Computed values

C11H10MoNO4Pt [P-1] / r²SCAN + SOC / magnitude of the valence-band spin splitting: 0.00 meV / spin-splitting parameter α of the valence band: 0.00 eV Å / spin-orbit-induced spin splitting in the conduction band: 0.00 meV / spin-splitting coefficient α for conduction electrons: 0.00 eV Å
Cd2Cu2Sr3P4 [P-3m1] / r²SCAN + SOC / magnitude of the valence-band spin splitting: 0.00 meV / spin-splitting parameter α of the valence band: 0.00 eV Å / spin-orbit-induced spin splitting in the conduction band: 0.00 meV / spin-splitting coefficient α for conduction electrons: 0.00 eV Å
UMgRa2O6 [Fm-3m] / r²SCAN + SOC / magnitude of the valence-band spin splitting: 0.00 meV / spin-splitting parameter α of the valence band: 0.00 eV Å / spin-orbit-induced spin splitting in the conduction band: 0.00 meV / spin-splitting coefficient α for conduction electrons: 0.00 eV Å
SrSbO2F [P21/m] / r²SCAN + SOC / magnitude of the valence-band spin splitting: 0.00 meV / spin-splitting parameter α of the valence band: 0.00 eV Å / spin-orbit-induced spin splitting in the conduction band: 0.00 meV / spin-splitting coefficient α for conduction electrons: 0.00 eV Å
Cs2PdBi2 [Cmcm] / r²SCAN + SOC / magnitude of the valence-band spin splitting: 0.00 meV / spin-splitting parameter α of the valence band: 0.00 eV Å / spin-orbit-induced spin splitting in the conduction band: 0.00 meV / spin-splitting coefficient α for conduction electrons: 0.00 eV Å
wurtzite gallium phosphide / r²SCAN + SOC / magnitude of the valence-band spin splitting: 0.00 meV / spin-orbit-induced spin splitting in the conduction band: 0.00 meV
HfSe3O9 [Cc] / r²SCAN + SOC / magnitude of the valence-band spin splitting: 0.00 meV / spin-orbit-induced spin splitting in the conduction band: 21 meV / spin-splitting coefficient α for conduction electrons: 0.20 eV Å
CuPO4 [I-4] / r²SCAN + SOC / magnitude of the valence-band spin splitting: 0.00 meV / spin-orbit-induced spin splitting in the conduction band: 0.00 meV
ScLuO2I2 [C2/m] / r²SCAN + SOC / magnitude of the valence-band spin splitting: 0.00 meV / spin-splitting parameter α of the valence band: 0.00 eV Å / spin-orbit-induced spin splitting in the conduction band: 0.00 meV / spin-splitting coefficient α for conduction electrons: 0.00 eV Å
K3AcU2O9 [P-3m1] / r²SCAN + SOC / magnitude of the valence-band spin splitting: 0.00 meV / spin-splitting parameter α of the valence band: 0.00 eV Å / spin-orbit-induced spin splitting in the conduction band: 0.00 meV / spin-splitting coefficient α for conduction electrons: 0.00 eV Å
Fr2LiRh3F12 [R-3m] / r²SCAN + SOC / magnitude of the valence-band spin splitting: 0.00 meV / spin-splitting parameter α of the valence band: 0.00 eV Å / spin-orbit-induced spin splitting in the conduction band: 0.00 meV / spin-splitting coefficient α for conduction electrons: 0.00 eV Å
Zn2TeSe [R3m] / r²SCAN + SOC / magnitude of the valence-band spin splitting: 0.00 meV / spin-orbit-induced spin splitting in the conduction band: 0.00 meV / spin-splitting coefficient α for conduction electrons: 0.18 eV Å